Within r²SCAN, C₇Si₅ in Pm is found to have an average DOS within approximately ±0.4 eV of the Fermi level of 0.145 states/eV per atom.
C₈H₂₈F₁₀N₄O₂Ti₂ in P2₁/c (P = 2.5 GPa) was studied in GGA-PBEsol (remark: not the ground state; doubtful), where its computed E_g (direct) equals 0.553 eV.